DFT results

Hf(NMe2)4 adsorbed on GaN(10-10), with one OH on each top Ga and one H on each top N, coverage 1.01 per nm², reacted: split into HfC6H18N3 (on O) and C2H7N (with H from the surface, unbound), 1 Hf-N bond opened by r²SCAN+rVV10 (remark: not checked against measurements; other products may be lower) -> energy change on reactive adsorption of the gas-phase molecule (negative if exothermic) -2.37 eV
amorphous In-Ga-Zn oxide (In:Ga:Zn = 1:1:2), In atom (bonded to 5 O; 3.01 Å from the defect) at an O vacancy holding one H (charge -1; as H on metal; the missing O was bonded to 1 Ga and 2 Zn; nearest metals Zn at 1.6 Å, Ga at 1.7 Å, Zn at 2.1 Å, Zn at 3.2 Å and Ga at 3.3 Å) by HSE06 on r²SCAN geometries (remark: such values missed their lab check, which had only other elements; a learned potential made the glass; it may ionize in a larger cell; metals trap two of the electrons, and in HSE06 such forms are almost never as stable as charge +1) -> C_Q (e²qQ/h) of ¹¹⁵In -115 MHz
amorphous Ga2O3, Ga atom (neighbours O at 1.84, 1.88 and 1.98 Å; H at 1.61 and 1.78 Å; nearest metal Ga at 3.06 Å; 1.58 Å from the defect) at an O vacancy holding two H (charge 0; as two H on metals; the missing O was bonded to 3 Ga; nearest metals Ga at 1.6 Å, Ga at 2.0 Å, Ga at 2.1 Å, Ga at 3.0 Å and Ga at 3.6 Å) by HSE06 ΔSCF on r²SCAN geometries (remark: not checked against measurements; a learned potential made the glass) -> Ga 2p core-level binding energy shift relative to the Ga average in the defect-free film -0.11 eV
OH-terminated m-HfO<sub>2</sub>(-111) (terminal OH: 2.3 nm⁻², bridging OH: 2.3 nm⁻²), O atom (in Cl2OV; bonded to V, and to Hf of the surface) of the adsorbed product of the step O-H* + VOCl3 → O-VOCl2* + HCl, surface coverage 0.76 nm⁻² by PBEsol ΔSCF on r²SCAN+rVV10 geometries (remark: its lab check passed, but had no case like this; the product may have lower forms) -> BE(O 1s) relative to E<sub>vac</sub> of the surface prior to adsorption (single-line experimental calibration) 535.85 eV, ΔE<sub>B</sub>(O 1s) relative to the substrate line 0.50 eV
reaction Al(CH3CH(CH2)CH3)2(dmap)* → Al(CH3CH(CH2)CH3)(dmap)* + CH3CH(CH2)CH3* on Al/Cu-terminated θ-CuAl2(101), dmap: 1-dimethylamino-2-propoxide by RPBE//rev-vdW-DF2 (remark: this method puts whole depositions too far uphill) -> ΔE of reaction with adsorbates at infinite separation -0.50 eV
4H-SiC [P63mc], Cl on C's site next to P on Si's site, 4H polytype, charge +2, Cs symmetry, local vibrational mode: the 2nd highest of 3, mostly of atoms other than the defect's P, in a phonon gap by r2SCAN -> greater of the fractional contributions to the mode kinetic energy from the 2 C neighbours 1.81 Å away from the P of the defect 0.35, mode KE fraction on one C at 1.81 Å from defect P (lower of 2 values) 0.29, greater of the fractional contributions to the mode kinetic energy from the 2 Si neighbours 2.43 Å away from the P of the defect 0.08, mode KE fraction on one Si at 2.43 Å from defect P (lower of 2 values) 0.06, kinetic energy distribution (KED) fraction for the P atom in the defect 0.04
amorphous 3:1:2 indium-gallium-zinc oxide, interstitial H (charge +1) by r2SCAN (remark: not checked against measurements; a learned potential made the glass; with the core hole its sign may differ; some sites aren't minima in HSE06; some sites include a lasting rearrangement of the glass) -> 1σ scatter of initial-state O 1s core-level binding-energy shifts over 29 sites, each averaged over the O (excluding hydroxyl O) within 4 Å of the defect, with respect to the same atoms in the defect-free structure 0.09 eV
hydroxylated monoclinic ZrO2(-111), with 4.5 bridging OH per nm², C atom (bonded to O and Ru; one of 3 alike) of intact adsorbed tricarbonyl(1,3-cyclohexadiene)ruthenium, coverage 0.75 per nm² by r²SCAN+rVV10 -> d(C–O) 1.15 Å, d(C–Ru) 1.90 Å, height above the topmost non-hydrogen atom of the adsorbate-free surface 1.7 Å
InAl<sub>3</sub>P<sub>4</sub> [P-43m], Ti substitutional on Al, alloy with an ordered atomic arrangement by DD-RSH-CAM (remark: this method missed its lab check on levels) -> ZPL (e⁻ capture at q = +1) 1.87 eV, relaxation energy for electron capture in charge state +1 0.26 eV, average phonon energy ⟨ħω⟩ for electron trapping at a defect of charge +1 45 meV, lower-bound Huang-Rhys factor for capture of an electron by the defect with charge +1 5.8, classical electron capture barrier for charge state +1 2.49 eV, peak photon energy emitted if electron capture by the +1 charge state is radiative 1.61 eV
Ru(0001), with a quarter layer of O in hcp hollows (2×2), Si atom (in a molecule with no bond to the surface; bonded to O and 3 C) of intact adsorbed SiMe3(OMe), coverage 0.99 per nm² by r²SCAN+rVV10 -> d(Si–O) 1.68 Å, d(Si–C) 1.86 Å, height above the topmost non-hydrogen atom of the adsorbate-free surface 2.5 Å
Cu replacing Ni at the coincidence-site interface joining the (110) face of NiAl to a graphene bilayer, 1 solute atom/1.04 nm², supercell matching 9:20 surface cells, rotation θ = 30°, ε(graphene) = 0.8%, -1.2% by r²SCAN+rVV10 (remark: not checked against measurements; an idealized interface, with no sites tried inside the graphene) -> E<sub>seg</sub>^FS, substitutional solute from bulk NiAl to the NiAl fracture surface (negative = bound) -0.38 eV
hydroxylated α-Al2O3(0001), with 15.3 bridging OH per nm², O atom (in a molecule with no bond to the surface; bonded to C; accepting 2 H bonds from O) of intact adsorbed 2,2,6,6-tetramethyl-3,5-heptanedione (enol), coverage 0.73 per nm² by HSE06 ΔSCF on r²SCAN+rVV10 geometries (remark: not checked against measurements) -> core-level O 1s binding-energy shift (relative to O bonded to C in gaseous Hthd) -0.49 eV
a-InGaO (In:Ga = 2:1), O atom (bonded to 2 In and 1 Ga; to 3 In and 1 Ga without the defect; 1.72 Å from the defect) at interstitial H (charge -1; as a hydroxyl; nearest metals Ga at 2.4 Å, In at 2.6 Å, Ga at 2.8 Å, In at 3.0 Å and In at 3.1 Å) by r2SCAN (remark: not checked against measurements; a learned potential made the glass; metals trap two of the electrons, and in HSE06 such forms are almost never as stable as charge +1; without the cell's charged background, about 0.2 eV higher per unit of positive charge; with the core hole its sign may differ) -> initial-state O 1s binding energy relative to the average for oxygen in the defect-free film -0.20 eV, initial-state O 1s core-level binding energy shift relative to the same atom in the defect-free structure -0.70 eV
first transition state in the aqueous cleavage of the Si-Si bond of Si(OH)F-Si on an edge of a ten-atom cage cut from silicon and capped with H, as on a (100) face (a cluster model of silicon) by HF with H3O⁺, 3 further explicit waters, etchant at 1 mol/L, its parts already together, associative path; at this point: Si-F forms and H transfer by B3LYP-D4/C-PCM -> Si–Si distance to the leaving group 2.344 Å, magnitude of the imaginary vibrational frequency 200 cm⁻¹, silicon–fluorine separation along the forming bond 2.337 Å, attack angle relative to the bond to the leaving group 85 degrees
amorphous 3:2:1 indium-gallium-zinc oxide, O atom (bonded to 2 In and 2 Ga; 2.71 Å from the defect) at an O vacancy (charge 0; the missing O was bonded to 2 In, 1 Ga and 1 Zn; nearest metals Zn at 1.5 Å, Ga at 1.7 Å, In at 2.2 Å, In at 2.7 Å and In at 3.2 Å) by LAK on r²SCAN geometries (remark: such values missed their lab check; a learned potential made the glass) -> ¹⁷O C_Q -1.84 MHz
Si(100)-(2×1), with one Br on each dimer atom, after replacing 3.4 Br per nm² by F, removal of one surface atom as SiF(g), 1.18 nm² cell by r²SCAN+rVV10 (remark: not checked against measurements; an upper bound) -> ΔE<sub>removal</sub> at the most favorable site found, with any ligands drawn from the surface 6.12 eV
RhAl [Pm-3m], vacancy-mediated Cu diffusion, substituting for Al, as a complex with a vacant Al site by r2SCAN -> Bader charge on Cu at the saddle point 0.17 e, Cu magnetic moment at the saddle point 0 μ_B, V<sub>rel</sub> (saddle point) -0.1 Å³, minimum Cu-Rh distance at the transition state 2.34 Å
hydroxyl-terminated wurtzite ZnO(0001) with bridging OH at a surface density of 5.6 nm⁻², surface Zn atom (bonded to 4 O, and to Cl of the adsorbate; 1.2 Å below the adsorbate-free surface's top heavy atom; one of 2 alike) beside reacted Cl2 (split into Cl (on Zn) and Cl (on O and Zn)), surface coverage 0.92 nm⁻² by PBEsol ΔSCF on r²SCAN+rVV10 geometries (remark: its lab check passed, but had no case like this; the slab has an unscreened polarization field; the slab's own field lowers the top's lines by roughly 0.2 eV against the substrate's; other products may be lower) -> ΔE<sub>B</sub>(Zn 2p3/2) relative to the substrate line 0.15 eV
adsorbate-free β-Si<sub>3</sub>N<sub>4</sub>(0001), Ti atom (bonded to 4 N, and to N of the surface) of intact adsorbed Ti(NMe2)4, surface coverage 0.67 nm⁻² by HSE06 ΔSCF on r²SCAN+rVV10 geometries (remark: not checked against measurements; the surface is metastable, as it has a lower form; at best metastable, as a reacted form is lower; less sure, as electrons probably drifted into a level that the hole pulls down; less sure for a transition metal in a compound) -> core-level Ti 2p3/2 binding-energy shift (relative to Ti bonded to 4 N in gaseous Ti(NMe2)4) 2.31 eV
hydrolytic cleavage of the tantalum–oxygen bond of the Ta<sub>2</sub>O<sub>5</sub> model compound TaO(OH)<sub>2</sub>-OTaO(OH)<sub>2</sub> by H2O in an aqueous medium, no explicit water beyond the model, etchant concentration 1 mol·L⁻¹, hydrolysis mechanism by PBE0-D3(BJ)/SMD//B3LYP-D4 (remark: this method missed its lab check; the metal has fewer neighbors than in many solids, so may react far more easily than its film; the metal may hold too few waters; ωB97M-V's barriers on metals are below measured ones; forms with a further bridge, which can be much lower, were left out) -> activation free energy at 25 °C (largest rise from the reactants or any earlier minimum) 44.3 kJ mol⁻¹, log10 of the pseudo-first-order Eyring rate constant per bond in s⁻¹ at 25 °C in pure water 5.0
O vacancy with 2 of its neighboring O swapped for 2 N, near the a-HfO<sub>2</sub>/a-SiO<sub>2</sub> interface, 1.2 Å deep in a-HfO<sub>2</sub>, measured from interface 1 by HSE06 (remark: one site in one model; involves a charge at which two N have bonded as N2 or its anion; the defect moves or rebonds away from this site; a nearby site is lower; a lower state of another sort isn't counted; an unsure charge correction; this method missed its lab check) -> ε(+5/0) − E<sub>VBM</sub>, a-HfO<sub>2</sub> 2.48 eV
the reaction Rh(CH2CHCH2)(CH2CHCH)* → Rh(CH2CHCH2)* + CH2CHCH* on Rh(100) by r²SCAN+rVV10//rev-vdW-DF2 (remark: this method puts whole depositions too far uphill) -> ΔE of reaction with adsorbates at infinite separation -0.03 eV
polar orthorhombic (Pca2_1) HfO<sub>2</sub>, La on 3.12% of cation sites, Y on 3.12% of cation sites, compensating O vacancies on 1.56% of O sites, fully relaxed (zero stress), one Hf<sub>30</sub>LaYO<sub>63</sub> SQS realization, single ferroelectric domain, Voigt axes 1 ∥ long lattice vector and 3 ∥ P counted from fluorite by HSE06 (remark: not checked against measurements) -> C<sub>44</sub> 93 GPa, C<sub>55</sub> 82 GPa, C<sub>66</sub> 120 GPa
InGaZnO<sub>4</sub> [P2/m], defect pair of a Sn substitutional on Ga and a missing In atom, with an ordered cation distribution, In sublattice site surrounded by 6 O at 2.19 Å on average, net spin moment 1 μB when the charge is -1 and 0 μB when it is -2 by HSE06 (remark: the same atoms are lower as another defect; from an extrapolated curve; such values missed their lab check) -> Franck–Condon relaxation energy in charge state -1 after a vertical transition from charge state -2 1.02 eV, S<sub>HR</sub> in charge state -1, from the geometry of charge state -2 32
otherwise bare InN(10-10), reaction CH3* + H* → CH4(g) (recombinative desorption) at two bonded surface atoms (In-CH3 and N-H), 1.61 nm² slab cell by r²SCAN+rVV10 (remark: not checked against measurements) -> reaction energy with products at infinite separation 1.60 eV, ΔE<sub>rxn</sub> (adsorbed products, before desorption) 1.34 eV, E<sub>des</sub> (product) 0.26 eV
shorted FeCAP made of (001)-oriented Pca21 Hf<sub>0.5</sub>Zr<sub>0.5</sub>O<sub>2</sub> and (111)-oriented, tantalum-terminated TaN electrodes, 8 cation planes thick, ordered alloy, rock-salt TaN strained to fit the film, abrupt single-domain model, polarization counted from cubic fluorite, with 1/2 O added and 1/2 H added for each outermost cation at its top interface, polarized away from the top interface by r²SCAN+rVV10 (remark: not checked against measurements) -> mean out-of-plane polar shift between the cation and anion sublattices in the bulk 0.29 Å
Ge<sub>4</sub>Se<sub>3</sub>S [P-1], H in an interstitial position, alloy with an ordered atomic arrangement by r²SCAN+rVV10 with HSE06 band edges (remark: a lower state may be missing) -> charge-state transition level (-/+) referenced to the VBM 0.87 eV, charge-state transition level (-/+) under the CBM 0.59 eV
Ru substituting for Co at the Σ5 (310)[001] symmetric tilt grain boundary in fluorite CoSi2, one solute atom per 0.89 nm² by RPBE (remark: not checked against measurements; the host has moments that may be an artifact; the fracture surfaces are metastable) -> change in ideal work of separation per segregant atom, Rice-Wang thermodynamic model, segregant at its most favourable site on either fracture surface (negative if embrittling) -0.50 eV
MgO [Fm-3m], Ga on Mg's site next to interstitial H, in its lowest form at each charge by DD-r²SCAN (remark: the pair may not be bound; not checked against measurements) -> relaxation volume (charge state +2, electron reservoir at the VBM) 5.1 Å³, relaxation volume in charge state +2 with the Fermi level at the conduction band minimum 25.9 Å³, ∂E^f/∂ε<sub>biax</sub>, (001) plane, tensile ε > 0, q = +2, E<sub>F</sub> = VBM -81 meV/%, strain derivative of the defect formation energy for uniaxial stress along [110] (tensile strain positive), charge state +2, E<sub>F</sub> at the VBM, minimum over defect orientations -59 meV/%, max. dE_f/dε over orientations (uniaxial stress ∥ [110], tensile ε > 0, q = +2, E<sub>F</sub> = E<sub>VBM</sub>) -17 meV/%
Al(C<sub>2</sub>H<sub>5</sub>)<sub>3</sub> adsorbed on a RuAl(100) slab, Al-terminated and precovered with 2.5 EtCp per nm², simulation cell of 1.61 nm² in the surface plane by RPBE//rev-vdW-DF2 (remark: the same calculation in rev-vdW-DF2 missed its lab check on clean surfaces) -> surface binding energy of the adsorbate, E<sub>b</sub> (negative if bound) 0.53 eV
hydroxylated α-cristobalite SiO<sub>2</sub>(101) (single silanols, 4.9 OH/nm²), band of the bend of OH bonded to Si (mixed with the Si-O stretch of OH bonded to Si; bend of OH bonded to Hf and Si; the higher in wavenumber of 2 such; one mode per cell) at the reacting site after the step Hf-O-H* + AlMe3 → Hf-O-AlMe2* + CH4 (earlier: HfCl4 binds at O-H and loses Cl as HCl, then H2O replaces the grafted group's Cl with OH, releasing HCl (three times)), lateral cell size 1.6 nm² by r²SCAN+rVV10 (remark: not checked against measurements; the product may have lower forms) -> I<sub>IR</sub> per cell (E ⊥ surface) 0.7 km/mol
interphase-boundary diffusion of H along coincidence-matched Cu(111)/Ta-terminated WC-prototype TaN(0001), 4:3 lattice match, 30° rotation, strains of -0.6% and -0.6% in TaN by r2SCAN (remark: this method missed its lab check; an idealized interface) -> substitutional hydrogen energy relative to the most stable hydrogen state there 0.58 eV, energy of interstitial H above the most favourable H configuration there 0.00 eV